DFT results

TiNiGe2(100) surface in Pmn21, slab thickness = 7.7 Å
functional: LDA
electron work function: 4.6 eV